We ran DD-PBE0 on HSE06 geometries on the Ir interstitial in α-quartz silica (charge +1, spin 1, about C2 symmetry, nucleus: O with 2 Si at 1.66 to 1.67 Å and 1 Ir at 2.08 Å, 2.08 Å from the atom with the most spin, mean of 2 alike) and found that its ¹⁷O A_iso is 0.23 MHz, its A_dip(¹⁷O) (A∥ = A_iso + 2A_dip) is -0.65 MHz, its oxygen-17 quadrupole coupling constant (QCC) is 5.80 MHz and its atomic spin population (Voronoi partitioning) is 0.007 electrons.
We ran r²SCAN+rVV10//rev-vdW-DF2 on CH3CHCCCH2 on CsCl-structured RuSi(110), mixed Ru/Si termination (remark: the same calculation in rev-vdW-DF2 missed its lab check) and found that its E_ads (negative if bound) is -2.74 eV and its ΔE_f [CH4(g)/H2(g) reference] is 5.54 eV.
We ran a collision-limit estimate on ωB97M(2)//PBE0-D3(BJ) on the gas-phase reaction SeH(SMe) → SeH + SMe (remark: not checked against measurements) and found that its log10 of an upper bound on the high-pressure rate constant in s⁻¹ at 200 °C is -8.8, its log10 of an upper bound on the high-pressure rate constant in s⁻¹ at 300 °C is -4.3 and its log10 of an upper bound on the high-pressure rate constant in s⁻¹ at 400 °C is -1.2.
When the Si-F cleavage reaction between the OH⁻ anion and halogen-etched silicon in aqueous media (cluster model: Si(SiH3)3-F) (2 extra explicit H2O, [etchant] = 1 M, associative pathway) is calculated with ωB97M-V/SMD//B3LYP-D4 (remark: this method missed its lab check; no saddle was found, so a constrained structure stands in for it; in ωB97M-V/SMD it lies below a neighboring minimum, so is no barrier from that side), the first transition-state free energy with respect to infinitely separated reactants (silicon–oxygen bond formation and hydrogen transfer, 25 °C) is 32.4 kJ/mol.
When the gas-phase reaction Hf(MeCp)2Me(OMe) + NH3 → Hf(MeCp)Me(NH2)(OMe) + MeCpH is calculated with CCSD(T)//PBE0-D3(BJ) (remark: not checked against measurements; the barrier from the reactants' complex may be much higher), the ΔH^‡ at 298 K for one step, referenced to isolated reactants is 136.9 kJ/mol.
When a peroxo species hosting self-trapped holes (charge state +2) in amorphous In-Ga-Zn-O (cation composition 2:1:2) (on atoms within a few Å of an O site at the top of the valence band, originally bonded to Zn at 1.91 Å, Zn at 1.95 Å, In at 2.04 Å, Zn at 2.22 Å) is calculated with r²SCAN (remark: a learned potential made the glass; not checked against measurements, and a related check on crystals missed; one site in one model; the holes would rather be in the valence band), the transition level ε(+2/0) measured down from the CBM is 1.52 eV and the transition level ε(+2/0) measured from the VBM is -0.25 eV.
When Si in place of Hf at the head-to-tail 90° domain wall on (011) in polar orthorhombic (Pca21) Hf0.5Zr0.5O2 (a twin that exchanges b and c, by the operation (a,c,b), cations ordered in planes that alternate along a, charge 0, defect at (0, 0, 0) of the non-polar parent's cell, one defect per 75 Å² of wall) is calculated with LDA on r²SCAN+rVV10 geometries (remark: not checked against measurements), the magnitude of the defect energy difference between the two domains is 0.001 eV.
When adsorbed SiF on Co/Si-terminated CoSi2(110) is calculated with r²SCAN+rVV10//rev-vdW-DF2 (remark: the same calculation in rev-vdW-DF2 missed its lab check), the energy of formation from HF(g), SiH4(g) and H2(g) is -2.27 eV.
When the reaction MoO2Cl2 → MoO2Cl* + Cl* at a full inhibitor layer of ethanol (bound by EtOH → C2H5O* + ½ H2; 5.4 per nm²) on Co (0001), bare (1.47 nm² of surface per supercell) is calculated with rev-vdW-DF2//r²SCAN+rVV10 (remark: not checked against measurements; the inhibitors move aside, over an unknown barrier), the energy of the adsorbed products relative to the separated reactants is -0.93 eV.
We ran r²SCAN+rVV10 on a parallel HfSe2-on-ZrSe2 heterobilayer sliding from the AbC AbC to the AbC BcA configuration (bottom-up stacking notation, uppercase anions, strained into a commensurate 1×1 cell) (remark: not checked against measurements) and found that its lattice const. is 3.769 Å, its biaxial strain Δa/a_0 of the ZrSe2 sheet is -0.59 %, its biaxial strain Δa/a_0 of the HfSe2 sheet is 0.55 %, its change in the electrostatic potential step (top vacuum minus bottom vacuum) is -20.0 mV, its switchable 2D sheet polarization (half the size of the change in dipole per area normal to the plane) is 0.088 pC/m and its interlayer binding energy (in AbC AbC stacking) is 17.71 meV/Å².
We ran r²SCAN on r²SCAN+rVV10 geometries on a surface S atom (bonded to H and Zn; accepting 2 H bonds from S, donating an H bond to S; level with the surface's top heavy atom; one of 2 alike) of zinc-blende ZnS(110), with one H2S for each top Zn, a third of them split into SH and H (remark: the surface is metastable, as it has a lower form) and found that its S Bader charge (ground state) is -0.44 e, its q_Bader(S) with the core hole (hole charge included) is -0.34 e and its initial-state S 2p3/2 CLS range over like atoms (max − min) is 0.28 eV.
When an In atom (bonded to 5 O; 2.80 Å from the defect) at interstitial H (charge +1; as a hydroxyl; nearest metals Ga at 2.6 Å, In at 2.8 Å, Ga at 2.9 Å, Zn at 3.0 Å and Zn at 3.4 Å) in a-InGaZnO4 at a low density of 4.75 g/cm³ is calculated with LAK on r²SCAN geometries (remark: such values missed their lab check, which had only other elements; a learned potential made the glass), the quadrupole coupling constant C_Q of ¹¹⁵In is 190 MHz.
We ran r²SCAN molecular dynamics on a recoiling N atom in Si3N4 (β-Si3N4 structure, off the threefold axes, bonded to 3 Si, 182-atom cell at 0 K, kicked along [0.1 -0.05 -0.05 1], 38° from pointing at a bonded neighbour, on a line that passes 1.1 Å from the Si atom 1.4 Å ahead, one trajectory after a recoil of 20.6 eV) and found that its number of nitrogen vacancies remaining is 1, its number of silicon vacancies remaining is 0.00, its number of displaced atoms remaining (interstitial, off-site or antisite) is 2, its number of replacement atoms (excluding antisites) is 0.00 and its distance between the initial and final positions of the primary knock-on atom (PKA) is 3.7 Å.
When SiCl2N(CH3)2 adsorbed at the Si-terminated (011) face of MnP-structured RhSi, with axes b < a < c is calculated with rev-vdW-DF2, the d(N_ads–Si_surf), shortest is 1.95 Å, the d(Si_ads–Rh_surf), shortest is 2.29 Å, the shortest Si(adsorbate)–Si(surface) bond length is 2.76 Å, the d_C–N of the adsorbed species is 1.49 Å, the d_N–Si of the adsorbed species is 1.91 Å and the r_max(Si–Cl), adsorbate-internal bonds is 2.11 Å.
We ran r²SCAN+rVV10 on the band of the antisymmetric deformation of GeH3 bonded to Ge (mixed with the antisymmetric deformation of GeH3 bonded to Si; 3 modes per cell) at the reacting site after the step Ge2H6(g) → GeH3* + GeH3* (at neighbouring atoms of two dimers in one row (bare Si and bare Ge)) on otherwise H-covered Si(001)-2×1 (2.4 nm² cell) (remark: the product may have lower forms) and found that its harmonic vibrational frequency of the band's lowest mode is 869 1/cm and its harmonic wavenumber of the highest mode in the band is 878 1/cm.
We ran HSE06-D3(BJ)//r²SCAN+rVV10 on the reaction GeH4(g) → GeH3* + H* (dissociative adsorption) at the two atoms of one dimer (bare Si and bare Si) on clean Si0.5Ge0.5(001)-(2×1) surface (slab model with a 2.46 nm² lateral cell) (remark: not checked against measurements; one random arrangement of the alloy) and found that its reactant adsorption energy (negative if bound) is -0.46 eV and its ΔE_rxn from the separated reactants to the product is -2.38 eV.
When SiH3Cl adsorbed on bare C54-TiSi2(001) (coverage 0.64 per nm², intact) is calculated with rev-vdW-DF2 (remark: the thin slab distorts; the surface is metastable, as it has a lower form; at best metastable, as a reacted form is lower in r2SCAN+rVV10), the length of the shortest adsorbate-to-surface Si-Ti bond is 2.61 Å.
When HfO2 (Pca2₁) (coherent with the (111) plane of the polar phase at -1% biaxial strain, in its own most stable orientation) is calculated with LDA (remark: not checked against measurements), the ΔE vs. polar Pca21 film is 0.0 meV per formula unit.
When (2,4-dimethylpentadienyl)(ethylcyclopentadienyl)ruthenium adsorbed on bare θ-TaN(0001), ending in Ta (molecular adsorbate, areal density 1.12 nm⁻²) is calculated with r²SCAN+rVV10 (remark: this method missed its lab check; the program warned about an electronic state; partly dissociated, with a bond stretched by over 18%; the surface is metastable, as it has a lower form; at best metastable, as a reacted form is lower in r2SCAN+rVV10), the adsorption energy E_ads (negative = exothermic) is -5.54 eV.
We ran PBE0-D3(BJ)//ωB97X-D3(BJ) on the polar dissociation of an isolated FeF2(CO) molecule to FeF2⁻ and CO⁺ by electron impact (remark: not checked against measurements) and found that its thermochemical reaction threshold ΔE(0 K) is 13.10 eV.
We ran CCSD(T)//PBE0-D3(BJ) on the gas-phase reaction Ti(NMe2)3(OiPr) → TiH(NMe2)3 + Me2CO (remark: not checked against measurements) and found that its 298 K reaction enthalpy is 218.4 kJ/mol.
We ran PBE0-D4//rev-vdW-DF2 on the solid phase of Si2Br6 (crystalline molecular solid, C2/m symmetry, primitive-cell Z = 1) (remark: the same calculation in rev-vdW-DF2 missed its lab check on differences between like compounds) and found that its ΔE_sub (static, no vibrations) is 94.8 kJ/mol, its molar enthalpy of sublimation at T = 298 K is 89.8 kJ/mol and its ΔE_disp (D4 part of the static sublimation energy) is 104.8 kJ/mol.
We ran HSE06+rVV10 on r²SCAN+rVV10 geometries on one manganese atom on an unsupported 1H-WS2 monolayer with two neighbouring sulfur vacancies on the upper side (remark: not checked against measurements; assumes that the spin changes freely) and found that its ΔE‡ for downward passage through the sheet, relative to the landing site on the upper face is 4.92 eV and its energy barrier for penetration through the sheet from below, measured from the landing site is 3.26 eV.
When the gas-phase DEA reaction MoOFCl + e⁻ → MoOF + Cl⁻ is calculated with ωB97M-V//ωB97X-D3(BJ) (remark: not checked against measurements), the thermochemical reaction threshold ΔE(0 K) is 0.78 eV.